{"compound": "calcium lanthanum nickel silicide (CaLa₃Ni₂Si₂)", "space_group": "P1", "method": "SevenNet-l3i5 (machine-learned potential)", "remark": "doubtful: it relaxed to a cell whose proportions differ from the given one's by over 8%", "average volume per atom [A^3/atom]": 23.8}
{"compound": "magnesium silicide (Mg₂Si)", "space_group": "Fm3̄m", "system": "uniaxial strain ∥ [111]: +2.4%", "method": "HSE06@PBE", "calculated band-gap energy [eV]": 0.53, "observed": "unstrained Mg2Si (antifluorite, Fm-3m): band gap 0.77 eV (0 K)"}